When the band of the Si-H stretch of SiH bonded to three Si (2 modes per cell) at the reacting site after the step Cl* + H* → HCl(g) (at two bonded surface atoms (Ge-Cl and Ge-H)) on otherwise H-passivated (110) surface of Si (1.3 nm² per periodic cell) is calculated with r2SCAN+rVV10 (remark: not checked against measurements; this method's intensities are noisy on Si and Ge, and weak ones by twofold or more; the product may have lower forms), the surface-normal component of the infrared intensity per cell is 24 km/mol.

We ran DFT-PBEsol on the band of the O-C stretch of CH3 bonded to O (mixed with the skeletal bend at Si bonded to C and three O; 2 modes per cell) at the reacting site after the step O-H* + SiPh(OMe)3 → O-SiPh(OMe)2* + MeOH on α-cristobalite SiO$_{2}$(101) surface with 4.9 single silanol groups per nm² (1.6 nm² per periodic cell) (remark: not checked against measurements; the product may have lower forms) and found that its surface-normal component of the infrared intensity per cell is 130 km/mol.